r²SCAN run on LuScZnIn in I4/mmm, +3% biaxial strain in the (110) plane finished: (110) out-of-plane strain = -3.239 %
HSE06 run on Pd7Ni in Fm-3m (remark: without LO-TO splitting) finished: highest Γ-point phonon frequency = 238 1/cm
optPBE-vdW run on CsLiCl2 in P4/nmm finished: ΔE_f = -2.15 eV/atom
PBEsol run on KCaBiI6 in P312, +0.8% biaxial strain in the (0001) plane finished: lowest optical phonon frequency at Γ (imaginary shown as negative) = 13.37 1/cm, orientationally averaged electronic relative permittivity ε_r,∞ = 4.246, polarization-averaged long-wavelength refractive index = 2.061, birefringence Δn (n_e − n_o) = -0.125
PBEsol run on Ni2In-type CaH₂ in P6₃/mmc, started as P63/mmc finished: VRH shear modulus G = 36.58 GPa, modulus of elasticity (Hill average) = 89.23 GPa, relative total energy (Pnma phase taken as zero) = 43.15 meV/atom, ν_H = 0.220, longitudinal sound velocity v_l (polycrystalline) = 6.841 km/s
HSE12s run on rhombohedral Ta-Pt compound TaPt in R3̄m finished: density of electronic states g(E) within roughly 0.2 eV on either side of the Fermi level = 0.635 states/eV per atom, ⟨v_F⟩ = 6.279 10⁵ m/s
HSE06 run on PdAu2Zn2 in R-3m, at 3 GPa finished: theoretical band-gap energy = 0.00 eV
HISS run on rhombohedral Ba-Ca-Pb compound BaCa₃Pb₈ in R32 finished: V/N = 36.9 A^3/atom
HSE06 run on monoclinic barium strontium molybdenum oxide (BaSrMo₂O₈) in Pm, +1.6% biaxial strain in the (100) plane finished: a = 4.500 Å, lattice parameter b = 5.949 Å, c = 7.618 Å, ρ = 4.445 g/cc, avg. NN distance r_NN = 1.882 Å, minimum first-shell distance around Mo = 1.732 Å
WC run on rhombohedral yttrium aluminum antimonide (Y₃AlSb₄) in R3m finished: V/N = 37.2 A^3/atom
r²SCAN run on cubic scandium aluminum oxide (Sc₃AlO) in Pm3̄m finished: ΔE_f = -1.59 eV/atom
EAM (force field) run on L21 TaCo₂Al, -2.25% biaxial strain in the (001) plane, other dimensions held finished: E(ε) − E(0) = 13.01 meV/atom, mean in-plane stress σ_∥ (positive = tensile) = -7.277 GPa
optB88-vdW run on LiAuSb2 in C2/m finished: V/N = 22.6 A^3/atom
PET-OMat-S (machine-learned potential) run on tetragonal Nb-Ti-Mo compound Nb₂TiMo₂ in I4/mmm finished: V/N = 16.9 A^3/atom
PET-OMat-S (machine-learned potential) run on orthorhombic C1 Pb2 Si5 in Cmm2 finished: V/N = 22.0 A^3/atom
HSE06 run on hexagonal scandium gold oxide (ScAuO₂) in P6₃/mmc, -0.5% biaxial strain in the (0001) plane finished: theoretical minimum vertical band gap = 2.964 eV
PET-OMat-S+D3(BJ) (machine-learned potential) run on monoclinic Cl1 Ga1 S1 in P2₁/m finished: lowest optical phonon frequency at Γ (imaginary shown as negative) = 65.07 1/cm
r2SCAN+rVV10 run on Zr2PtPd in Cmmm finished: V/N = 18.3 A^3/atom
PET-OMat-S (machine-learned potential) run on MgPd5 in Cmmm, at 3 GPa finished: lowest optical phonon frequency at Γ (imaginary shown as negative) = 117.7 1/cm
PET-MAD-S 1.6 (machine-learned potential) run on orthorhombic C1 Ge3 Si3 Ta1 in Pmm2 finished: compression modulus = 102 GPa
PBEsol run on orthorhombic La-Ir-Ni compound La₂Ir₂Ni in Immm, +4.5% biaxial strain in the (001) plane, other dimensions held (remark: without LO-TO splitting) finished: highest Γ-point phonon frequency = 177 1/cm
LDA run on orthorhombic Mg-Cd-Sc-Zn compound Mg₂CdSc₆Zn₃ in Cmmm finished: density of electronic states g(E) within roughly 0.4 eV on either side of the Fermi level = 0.945 states/eV per atom
TPSS run on Ba2ZnO2BrCl in Cm (remark: doubtful: it includes the strain energy of another functional's geometry) finished: ΔE_f = -2.28 eV/atom
WC run on cubic Ba-Sr-Ag-Bi compound BaSrAgBi in F4̄3m, on the lattice of BaCaAgBi finished: density of electronic states g(E) within roughly 0.2 eV on either side of the Fermi level = 0.068 states/eV per atom
PBEsol run on rhombohedral Al2 Ga5 P3 Sb4 in R3m, at 1.5 GPa finished: lowest optical phonon frequency at Γ (imaginary shown as negative) = 28.55 1/cm
r²SCAN run on CuGeNO in Pmc21 finished: conduction-band effective mass = 0.52 m_e
r²SCAN run on rock-salt HfN in Fm-3m finished: electrical resistivity at 300 K = 15.5 μΩ-cm [expt.: resistivity = 33 μΩ cm (fcc)]
B1WC run on cubic strontium lanthanum selenide (SrLa₂Se₄) in Fd3̄m finished: theoretical band-gap energy = 3.16 eV
PET-OMat-S (machine-learned potential) run on trigonal As1 Cu1 S1 in P3̄m1, on the lattice of CuAsSe finished: lowest optical phonon frequency at Γ (imaginary shown as negative) = 55.48 1/cm
MGGAC run on hexagonal ZnS, +2.25% shear strain between [0001] and [11-20] finished: theoretical band-gap energy = 3.39 eV [expt.: unstrained ZnS (2H, P63mc): band gap = 3.91 eV (2 K, gap at Gamma)]
PBEsol run on hexagonal Zr-Ag-Au-Al compound Zr₃Ag₂AuAl₃ in P6̄2m finished: lowest optical phonon frequency at Γ (imaginary shown as negative) = 76.65 1/cm
evGW@r2SCAN run on monoclinic Ga2 In3 P2 Sb3 in C2 finished: theoretical minimum vertical band gap = 0.877 eV